Calculated properties

The cadmium–silicon complex (Cd_In–Si_In) in cubic indium(III) phosphide (space group F-43m, no. 216) (charge 0, atom: P with 1 Si at 2.26 Å, 2 In at 2.60 Å and 1 Cd at 2.61 Å, 2.3 Å from the defect) was studied in r2SCAN, where its Bader charge of P (ground state) equals -1.03 e and its change in the Bader charge of P (from the perfect crystal) equals -0.21 e.
Within r2SCAN, one P atom captured by the Al monovacancy in AuAl2 (purple gold) (space group Fm-3m, no. 225) (P with 4 Au and 6 Al neighbors) is found to have a Bader charge of P of -0.31 e and a Bader volume of P of 19.7 Å³.
Within r2SCAN, interstitial P in CoSi2 (space group Fm-3m) (most stable site, P takes a site of Co and pushes that atom out, P next to 1 Co and 8 Si, host Co displaced off the lattice sites) is found to have a Bader charge of P of -1.37 e and a Bader volume of P of 18.1 Å³.
Tellurium incorporated on the phosphorus sublattice (Te_P) in zinc blende gallium(III) phosphide (space group F-43m, no. 216) (charge +1, atom: P with 4 Ga at 2.33 to 2.37 Å, 3.9 Å from the defect) was studied in r2SCAN, where its Bader charge of P (ground state) equals -0.79 e and its change in the Bader charge of P (from the perfect crystal) equals 0.01 e.